With DFT (PBE), we obtain for tetragonal ordered TiTa0.5Nb0.5Ru2 (P4/mmm) (remark: doubtful) a D(E) averaged from about 0.2 eV below to about 0.2 eV above EF of 0.822 states/eV per atom.

With vdW-DF-C09, we obtain for monoclinic FeCr2S2Se2 (C2/m) ((001) in-plane biaxial strain of +1.6%, no out-of-plane cell relaxation) a magnetic moment per atom of 0.29 μB per atom.

Calculations on tetragonal ordered Sc0.6In0.2Ga0.2N (I4mm) (uniaxial strain ε = +0.5% along [001]) with DFT (r2SCAN) yield a computed minimum direct energy gap of 0.886 eV.

Calculations on monoclinic Ru2CoNiSi8 (P2/m) with PET-OMat-S (machine-learned potential) yield a cell volume per atom of 14.2 A^3/atom.

Calculations on Zn4TeSSe2 (P3m1) (+2% biaxial strain in the (0001) plane) with PET-OMAD-S (machine-learned potential) yield a cell volume per atom of 23.6 A^3/atom.

With DFT (r2SCAN), we obtain for Cu2O (Pn-3m) a computed electronic band gap of 0.77 eV. In the lab, it shows a band gap of 2.0 eV (bulk).

With MACE-MPA-0 (machine-learned potential), we obtain for tetragonal Li2TaAsO6 (P4/m) an arithmetic mean of the Voigt and Reuss shear moduli of 107.3 GPa, a Hill-averaged Young's modulus of 260.7 GPa, an elastic tensor component C11 of 267.3 GPa, an elastic tensor component C12 of 111.6 GPa, an elastic tensor component C13 of 59.28 GPa and an elastic tensor component C33 of 381.3 GPa.

Calculations on monoclinic ordered PbSn2S0.5Se2.5 (Cm) (uniaxial strain ε = -1.5% along [001]) with DFT (r2SCAN) (remark: doubtful: the cell's symmetry or starting geometry may have kept it from a lower structure) yield a cell volume per atom of 27.8 A^3/atom.